Simulation summary

## reaction Rh(C2H4)2Cp(g) + 3/2 Al(CH3)2Cl(g) → RhAl(s) + 1/2 AlCl3(g) + CpH(g) + 2 C2H4(g) + 3/2 C2H2(g) + 5/2 H2(g)
ωB97M(2) with measured sublimation enthalpies and rev-vdW-DF2's formation energy of the solid results
remark: the same calculation in ωB97M-V missed its lab check
reaction enthalpy ΔH at T = 298 K: 2.99 eV

## wurtzite CdS in P63mc, Mo on Cd's site, in the growth that favours it most, with chemical potentials relative to the elements of 0 eV for Mo and -0.05 eV for Cd
r²SCAN+rVV10 with HSE06 band edges results
remark: an unsure finite-size correction; not checked against measurements
formation energy at the VBM for charge state +4: 0.07 eV
formation energy at the VBM for charge state +3: -0.34 eV

## cubic In2O3 (Ia-3) doped with 1.9×10²¹ cm⁻³ Nb (6.25% of the In sites), neutral impurity under periodic boundary conditions, site surrounded by 6 O, site-symmetry group 2, cell held at the undoped r2SCAN lattice, without spin-orbit coupling
LAK on r²SCAN geometries results
remark: not checked against measurements; another form is close in energy, and other methods may prefer it
mean energy of the minority-spin Nb d level in the conduction band (above the valence band edge): 5.27 eV
bottom of the minority-spin Nb d level in the conduction band (above the valence band edge): 4.47 eV
top of the minority-spin Nb d level in the conduction band (above the valence band edge): 6.29 eV
filling fraction of the minority-spin Nb d level resonant with the conduction band: 0.0 %
share on Nb of the minority-spin Nb d level in the conduction band: 53 %

## S on W sites at the (211) twin boundary in C11b WSi2, Γ = 1/0.85 atoms/nm²
RPBE results
remark: not checked against measurements; the solute relaxes over 1 Å off that site
impurity segregation energy at the most favourable site with respect to a substitutional lattice site in bulk WSi2 (negative = exothermic): -2.07 eV

## sublimation 1/2 Zn2(C5Me5)2(s) → ZnC10H15(g), molecular crystal, space group P-1, Z = 2 in the primitive cell
r²SCAN+rVV10//rev-vdW-DF2 results
remark: the same calculation in rev-vdW-DF2 missed its lab check on differences between like compounds
static sublimation energy without vibrational contributions: 222.0 kJ mol⁻¹
sublimation enthalpy ΔH_sub at 298 K: 216.2 kJ mol⁻¹

## a-SiO2 with an OH site density of 4.1 sites/nm², MoOF4 adsorbed on a full inhibitor layer of bis(dimethylamino)dimethylsilane (bound by SiMe2(NMe2)2 + H* → SiC4H12N* + C2H7N; 2.1 per nm²), surface cell area 1.45 nm²
HSE06-D3(BJ)//r²SCAN+rVV10 results
remark: not checked against measurements; one patch of a glass that a learned potential made; the slab has a lower form
molecular ΔE_ads (negative for binding): -0.97 eV

## aqueous conversion of [Ga(C3H2O4)2(H2O)2]⁻ (octahedral, singlet, ligand bound by 4 carboxyl O) to [Ga(C3H2O4)2(H2O)]⁻ (trigonal bipyramidal, singlet, ligand bound by 4 carboxyl O), balanced by liquid water; ligand, in any protonation state: malonate
r²SCAN-D4/SMD//B3LYP-D4 with no outer waters results
remark: not checked against measurements
Gibbs energy change under standard-state conditions at 25 °C: 17.5 kJ mol⁻¹

## clean (110) surface of molybdenum, surface Mo atom (bonded to 10 Mo, and to S of the adsorbate; level with the adsorbate-free surface's top heavy atom) beside reacted SF6 (split into S (on Mo) and 6 × F (on Mo)), coverage 0.89 × 10¹⁴ cm⁻²
PBEsol ΔSCF on r²SCAN+rVV10 geometries results
remark: its lab check passed, but had no case like this; other products may be lower
Fermi-referenced Mo 3d5/2 XPS binding energy calibrated to a single measured peak: 227.77 eV
Mo 3d5/2 binding energy shift relative to the substrate peak: -0.13 eV

## amorphous In-Ga-Zn-O (In:Ga:Zn = 3:1:2), In atom (bonded to 5 O; 2.70 Å from the defect) at interstitial H (charge +1; as a hydroxyl; nearest metals Zn at 2.4 Å, In at 2.7 Å, In at 2.7 Å, In at 2.7 Å and Ga at 3.4 Å)
r2SCAN results
remark: not checked against measurements; a learned potential made the glass; without the cell's charged background, about 0.2 eV higher per unit of positive charge; with the core hole its sign may differ
initial-state In 1s core-level binding energy shift relative to the In average in the defect-free film: 0.32 eV
initial-state In 1s core-level binding energy shift relative to the same atom in the defect-free structure: 0.12 eV

## zircon-type HfSiO4, Hf-site vacancy, charge +1, spin 1/2, about C1 symmetry, nucleus: Hf with 8 O at 2.05 to 2.38 Å, 2.34 Å from the atom with the most spin
r²SCAN on HSE06 geometries results
remark: the state is in doubt
N↑ − N↓ in the atom's Voronoi cell: -0.011 electrons

## H⁻ formation from gas-phase InH2(OH)⁻ by neutral loss of InH(OH)
ωB97M-V//ωB97X-D3(BJ) results
remark: not checked against measurements
dissociation energy D_0: 2.77 eV

## alpha-phase Al2O3 with a clean exposed (0001) plane, ordered monolayer of the thiol C8H18S (R-SH → RS* + H*, R = octyl, H* on a surface anion)
rev-vdW-DF2 results
remark: this kind of calculation missed its lab check
grafting density giving the lowest per-molecule energy (of 2.56, 3.41 and 5.11): 2.56 molecules/nm²

## amorphous In-Ga-Zn oxide (In:Ga:Zn = 2:1:1), nearest metal to an H on metal at an O vacancy holding one H (charge -1; with two electrons trapped on metals)
HSE06 on r²SCAN geometries results
remark: such values missed their lab check; a learned potential made the glass; most sites may ionize in a larger cell; some sites include a lasting rearrangement of the glass; most sites are probably less stable than at charge +1
⁶⁷Zn QCC magnitude (C_Q), avg. of 6 sites where the metal is Zn: 17.1 MHz
minimum absolute nuclear quadrupole coupling constant C_Q of zinc-67 among 6 sites where that atom is zinc: 6.7 MHz
maximum magnitude of the ⁶⁷Zn quadrupolar coupling constant C_Q over 6 sites where that atom is Zn: 25.7 MHz
site-to-site variation in the absolute ⁶⁷Zn quadrupole coupling constant C_Q (1σ, 6 zinc sites): 6.3 MHz

## amorphous form of InGaZnO4, Ga atom (bonded to 4 O; 2.89 Å from the defect) at an O vacancy holding two H (charge +2; as one H on metal and a hydroxyl; the missing O was bonded to 2 In, 1 Ga and 1 Zn; nearest metals In at 2.0 Å, Zn at 2.1 Å, Ga at 2.3 Å, In at 2.8 Å and Zn at 3.2 Å)
r2SCAN results
remark: such values missed their lab check; a learned potential made the glass
NQCC C_Q for Ga-71: -13.8 MHz
electric field gradient asymmetry parameter: 0.33

## amorphous In-Ga-Zn-O (In:Ga:Zn = 2:1:2), Ga atom (bonded to 4 O at 1.81 to 1.89 Å), non-defective cell, melt-quench realization 1
r²SCAN with semicore states results
remark: such values missed their lab check; a learned potential made the glass
NQCC C_Q for Ga-71: 13.5 MHz

## Ir in Fm-3m, free-standing (100) nanofilm (thickness 0.77 nm), thickness: 4 atomic layers, top-side adsorbate: ordered O at 6.7 atoms/nm², temperature: 300 K, transport direction: [001]
r2SCAN results
remark: not checked against measurements
ballistic conductance per unit width for a Fermi level shift of -0.2 eV: 15.4 G₀/nm
ballistic conductance per unit width for a Fermi level shift of -0.1 eV: 15.1 G₀/nm
ballistic conductance per unit width for a Fermi level shift of +0.1 eV: 13.9 G₀/nm
ballistic conductance per unit width for a Fermi level shift of +0.2 eV: 13.8 G₀/nm

## HfZrO4 in Pc, La on Zr's site, polar orthorhombic phase, Hf and Zr in alternate (001) planes, charge 0, spin 1/2, about C1 symmetry, nucleus: Hf with 7 O at 2.02 to 2.27 Å, 4.02 Å from the atom with the most spin
r²SCAN on HSE06 geometries results
remark: a lower, rearranged state exists
N↑ − N↓ in the atom's Voronoi cell: 0.007 electrons

## Ni(tmeda)Cl adsorbed on Si-terminated NiSi2(111), tmeda: tetramethylethylenediamine
rev-vdW-DF2 results
remark: this method missed its lab check
ΔEf (vs. Ni(s), CH4(g), NH3(g), HCl(g), H2(g)): 3.04 eV

## a free-standing (110) film of 4 cation layers cut from rutile (P42/mnm) TiO2, 2×1 cell, with 4 H2O taken up on each face per 38 Å² cell
LDA on r²SCAN+rVV10 geometries results
remark: not checked against measurements; these methods wrongly put other TiO2 phases below rutile
relative energy (bulk P42/mnm rutile plus free H2O at 0 K taken as zero): -365.9 meV per cation

## the (201)[010] symmetric tilt grain boundary in θ-CuAl2
PBEsol results
remark: not checked against measurements
ideal work of separation: 2.61 J m-2

## Si, Ag at a substitutional site, charge-state-specific ground-state geometry
HSE06 results
remark: the spin is unsure
V_rel (q = +1, EF = VBM): 5.7 Å3
Ω_rel for q = +1 with EF at the conduction-band minimum: 2.9 Å3
dE_f/dε_∥ ((001) biaxial strain, tension positive, charge state +1, EF = E_VBM): -44 meV/%
strain derivative of the defect formation energy for uniaxial stress along [110] (tensile strain positive), charge state +1, EF at the VBM, minimum over defect orientations: -51 meV/%
max. dE_f/dε over orientations (uniaxial stress ∥ [110], tensile ε > 0, q = +1, EF = E_VBM): 10 meV/%

## single Cu atom on suspended single-layer 1H-NbS2 with one V_S in the top face
r²SCAN+rVV10 on rev-vdW-DF2 geometries results
remark: this method missed its lab check; noisy, as this method makes the sheet falsely magnetic
E_sheet + E_free atom − E_sheet+atom at the most stable site: 3.28 eV
ETS − E_free atom for penetration through the sheet: -1.04 eV
most favourable site energy, adatom on the perfect sheet taken as zero: 0.17 eV
energy of the penetration transition state referenced to the adatom on the pristine sheet: 2.41 eV

## gaseous SiF3N(CH3)2, N2 bath gas at 100 Pa, reactant at 10 Pa
unimolecular rate theory on CCSD(T)//PBE0-D3(BJ) results
remark: the same calculation in ωB97M-V missed its lab check on main-group rates
common logarithm of the upper bound to the total one-step unimolecular thermal decomposition rate in s⁻¹ at 100 °C: -32.6
common logarithm of the upper bound to the total one-step unimolecular thermal decomposition rate in s⁻¹ at 200 °C: -21.6
common logarithm of the upper bound to the total one-step unimolecular thermal decomposition rate in s⁻¹ at 300 °C: -14.4
common logarithm of the upper bound to the total one-step unimolecular thermal decomposition rate in s⁻¹ at 400 °C: -9.4
lower bound on the temperature at which the total one-step unimolecular decomposition rate reaches 0.01 s⁻¹: 635 °C

## gallium on the hafnium site near the interface of a-HfO2 on a-InGaZn4O7, a-HfO2 side, 3.8 Å from interface 1, site with 7 O nearest neighbors
HISS results
remark: one site in one model; a metastable level in HSE06; includes a wider rearrangement of the stack; not converged with the cell's size; its depth differs with its charge; the same calculation in HSE06 missed its lab check
ε(+1/0) − E_VBM, a-InGaZn4O7: 2.63 eV
ε(0/-1) − E_VBM, a-InGaZn4O7: 1.67 eV

## rearranged bare β-Ga2O3(010) after 2-for-1 replacement of oxygen by bromine (2.9 O replaced per nm²), 1.37 nm² supercell
r²SCAN+rVV10 results
remark: a rebuilt layer, which a real surface needn't reach
shift of the vacuum level from the unmodified surface, relative to the potential deep in the slab: -0.26 eV

## gas-phase dissociative electron attachment e⁻ + PhSH → Ph + SH⁻, parent molecule: benzenethiol
PBE0-D3(BJ)//ωB97X-D3(BJ) results
remark: not checked against measurements
thermochemical onset at 0 K: 1.49 eV

## amorphous Si2N2O network, reaction Si-N + H2O → Si-OH + H-N of one molecule with one Si-N bond, single typical site: bond length 1.75 Å, Si under attack with 4 N neighbors, departing N with 3 Si neighbors and angles to the bond of 90° and 151°
r²SCAN on r²SCAN+rVV10 geometries results
remark: the same calculation in r2SCAN+rVV10 missed its lab check on reaction energies; a learned potential made the glass
reaction energy relative to the gas-phase molecule and the pristine glass (negative = exothermic): 1.02 eV

## amorphous In-Ga-O with In:Ga = 3:1, 108 O atoms, non-defective cell, melt-quench realization 1
r2SCAN results
remark: such values missed their lab check; a learned potential made the glass
mean absolute ¹⁷O quadrupolar coupling constant C_Q over all sites: 3.40 MHz
⟨abs(C_Q)⟩ of ¹⁷O over the 49 sites with 3 metal–O bonds each: 4.68 MHz
⟨abs(C_Q)⟩ of ¹⁷O over the 59 sites with 4 metal–O bonds each: 2.34 MHz

## 3C-SiC (F-43m) with Ga on 1.56% of the C sites (7.6×10²⁰ cm⁻³), periodic array of neutral dopants, at the undoped r2SCAN lattice, no spin-orbit coupling
r2SCAN results
remark: not checked against measurements
hole–dopant scattering potential (rms matrix element × cell volume) for states 0.62 Å⁻¹ apart and 0.14 eV from the band edge: 25 eV Å³

## reaction Mo(N(CH3)2)4(NH2)* → Mo(N(CH3)2)4(NH)* + H* on Mo/N-terminated β-Mo2N(001)
harmonic transition-state theory on r²SCAN+rVV10//rev-vdW-DF2 results
remark: the same calculation in rev-vdW-DF2 missed its lab check on barriers; may include the slab's own magnetism
200 °C forward rate constant, log10(k/s⁻¹): -2.0
300 °C forward rate constant, log10(k/s⁻¹): 0.6
400 °C forward rate constant, log10(k/s⁻¹): 2.5

## monoclinic HfO2 in P21/c, N on O's site next to Sr on Hf's site, charge +3, at a 3-fold site of O, C1 symmetry, local vibrational mode: the 2nd highest of 2, mainly a stretch of O-N
r2SCAN results
remark: its lab check passed, but had no case like this
ν_harm(¹⁵N) − ν_harm(¹⁴N) for isotopic substitution of the defect N: -23.0 cm^-1
harmonic isotopic shift on replacing ¹⁶O with ¹⁸O at a site 1.28 Å from the defect's N: -24.7 cm^-1

## amorphous In-Ga-Zn-O (In:Ga:Zn = 1:1:4), Zn atom (bonded to 5 O; to 4 O without the defect; 2.57 Å from the defect) at interstitial H (charge +1; as a hydroxyl; nearest metals Zn at 2.3 Å, Zn at 2.4 Å, Zn at 2.5 Å, Zn at 2.6 Å and In at 2.7 Å)
HSE06 on r²SCAN geometries results
remark: such values missed their lab check; a learned potential made the glass
⁶⁷Zn NQCC (C_Q): 20.1 MHz